r2SCAN predicts that Fe substituting for Co in TiTaRuCo [Pmmm] (1 in 8) has a length of lattice vector a of 3.071 Å, a b of 4.349 Å, a cell length c of 4.380 Å, a mean dopant-site bond length (CN = 8) of 2.661 Å and a change in cell volume per atom of -0.075 %.

PBEsol predicts that a zirconium atom occupying a hafnium lattice site (site 3 of 3) in Mo2NbHf3N6 [R3] (substituted fraction x = 1/12) has an energy of substitution of 0.00 eV.

PET-OMat-S (machine-learned potential) predicts that the (11-20) surface of Hf2PdNi3Al2 [P3m1] (8.2 Å film) has a surface formation energy of 1.88 J m-2.

PBEsol gives the (001) surface of NiTi [P21/m] (9.3 Å film) a surface formation energy of 1.94 J m-2.

r2SCAN predicts that a (11-20)-oriented surface of SnZr4PN2 [P-6m2] (film 6.7 angstroms in thickness) has a ⟨dNN⟩ of 2.328 Å, a distance between the top and bottom atomic planes of the slab of 5.520 Å and a minimum distance between any two atoms of 2.117 Å.

r2SCAN predicts that a (100)-oriented surface of Y2Ge3N4O3 [P-42_1m] (film 7.8 angstroms in thickness) has an ionization potential of 4.75 eV.

HSE06 predicts that a (010)-oriented surface of AuLaSrSTe2 [Cmcm] (film 21.6 angstroms in thickness) has an E_vac − E_CBM of 2.70 eV.

LDA gives a neutral aluminum vacancy (next to 2 Ag, 8 Al and 2 Cu) in Al9CuAgTi [P4mm] (supercell size: 24 atoms, reference: pure elements) (remark: doubtful: it includes the strain energy of another functional's geometry) a formation energy of 0.63 eV.

rVV10 predicts that C15 ZrMo2 [Fd-3m] has an electronic DOS in a window of about ±0.4 eV centered on the Fermi energy of 0.640 states/eV per atom.

PBEsol gives Zn2Mg6Se5STe2 [Fmm2] a ΔEf of -1.00 eV per atom.

r2SCAN+D3(BJ) gives Y3CuZnAg [I4/mmm] a ΔEf of -0.31 eV per atom.

HSE06+D3 predicts that Ga2In2SSe3 [Pm] has a mean atomic volume of 26.7 A^3/atom.

r2SCAN+SOC gives Sr2N2Cl [C2/c] (remark: doubtful: it includes the strain energy of another functional's geometry) a ΔEf of -1.38 eV per atom.

r2SCAN predicts that a silver atom occupying a platinum lattice site in Al4Pt2Ru [R-3m] (substituted fraction x = 1/8) has an energy of substitution of 2.39 eV.

HISS gives Ti2Zr4HfN7 [R3m] an electronic DOS in a window of about ±0.4 eV centered on the Fermi energy of 0.295 states/eV per atom.

PBEsol predicts that the (100) surface of CeZn2Al2 [I4/mmm] (4.2 Å film) has a ⟨dNN⟩ of 2.622 Å, a distance between the top and bottom atomic planes of the slab of 2.328 Å and a minimum distance between any two atoms of 2.506 Å.

SevenNet-0 (machine-learned potential) predicts that Sc3InSi4O14 [R-3m] has a polycrystalline shear modulus in the Voigt-Reuss-Hill approximation of 126.2 GPa, a VRH-averaged elastic modulus E of 322.6 GPa, a maximum zone-centre vibrational frequency of the computational cell of 845.3 cm-1, a Poisson's ratio (Hill) of 0.278, a polycrystalline longitudinal sound velocity of 9.400 km/s and a vt (polycrystal) of 5.210 km/s.

r2SCAN gives Al3LaGe2 [P6_3/mmc] a length of lattice vector a of 4.562 Å and a cell length c of 13.34 Å.

HSE06 predicts that Zn2Cd3TeSe4 [Cm] has a polycrystalline shear modulus in the Voigt-Reuss-Hill approximation of 19.77 GPa, a VRH-averaged elastic modulus E of 52.55 GPa, a ΔH_mix relative to Cd3Zn2Se5 (Cm) and Cd3Zn2Te5 (Cm) of 11.73 meV per atom, a Poisson's ratio (Hill) of 0.329, a polycrystalline longitudinal sound velocity of 3.760 km/s and a vt (polycrystal) of 1.898 km/s.

r2SCAN gives an indium atom occupying a molybdenum lattice site (site 2 of 2) in TaMo2VS8 [Pmm2] (substituted fraction x = 1/4) (remark: doubtful: it includes the strain energy of another functional's geometry) an energy of substitution of 4.01 eV.

PBEsol gives a neutral gallium vacancy in AlGaNiRu [Pmmm] (32-atom host supercell) an electronic DOS in a window of about ±0.4 eV centered on the Fermi energy of 0.276 states/eV per atom.

rev-vdW-DF2 predicts that a neutral antimony-on-indium antisite (next to 1 As and 3 N) in In4NAs2Sb [R3m] (supercell size: 32 atoms, reference: pure elements) (remark: doubtful: it includes the strain energy of another functional's geometry) has a formation energy of 0.88 eV.

r2SCAN gives a (100)-oriented surface of Ga2In3PSb4 [Imm2] (film 8.8 angstroms in thickness) a theoretical smallest valence-to-conduction band gap at the same k-point of 0.772 eV.

HSE03 predicts that a (100)-oriented surface of Sc5GeSe5 [C2/m] (film 5.7 angstroms in thickness) has an electronic DOS in a window of about ±0.2 eV centered on the Fermi energy of 0.259 states/eV per atom.

LAK gives a (001)-oriented surface of Sn4OF6 [P2_12_12_1] (film 8.0 angstroms in thickness) an ionization potential of 5.98 eV.

HISS predicts that IrCu3 [P63/mmc] has an electronic DOS in a window of about ±0.2 eV centered on the Fermi energy of 0.441 states/eV per atom.

r2SCAN gives a cadmium atom occupying a scandium lattice site (14-fold site) in AgSc3Mg4 [P4/mmm] (substituted fraction x = 1/12) an electronic DOS in a window of about ±0.4 eV centered on the Fermi energy of 0.729 states/eV per atom.

r2SCAN predicts that a (100)-oriented surface of Cu3Ag [P4/nmm] (film 4.1 angstroms in thickness) has a theoretical band gap of 0.00 eV.

PBEsol predicts that a titanium atom occupying a scandium lattice site in Sc2S2Se [Immm] (substituted fraction x = 1/18) (remark: doubtful: the cell isn't fully relaxed) has a total spin magnetic moment of the cell of 0.254 μ_B and a highest spin moment of any atom of 0.136 μ_B.

r2SCAN predicts that a bismuth atom occupying a tellurium lattice site (site 5 of 7) in Zn4Be3Te7 [R3m] (x_Bi = 3.57%) has a length of lattice vector a of 4.193 Å, a cell length c of 72.02 Å, a mean dopant-site bond length (CN = 4) of 2.556 Å and a change in cell volume per atom of 0.255 %.

r2SCAN predicts that CrV2Ti2 [Fmmm] has an electronic DOS in a window of about ±0.4 eV centered on the Fermi energy of 1.444 states/eV per atom.

PBEsol predicts that Ca3Ag3As2P [P-62m] has an elastic tensor component C44 of 46.51 GPa, a maximum zone-centre vibrational frequency of the computational cell of 243.5 cm-1, a ΔH_mix relative to CaAgAs (P-62m) and CaAgP (P-62m) of 4.834 meV per atom, a Poisson's ratio (Hill) of 0.248, a polycrystalline longitudinal sound velocity of 4.778 km/s and a vt (polycrystal) of 2.767 km/s.